Simulation summary

crystal & space group & theory & HSE06 hole conductivity mass m*_cond [m0] \\
\hline
InAl₂Sb₃ & Cc, No. 9 & a thermal average over PBEsol's bands (fitted to HSE06's, with spin-orbit coupling) & 0.375 \\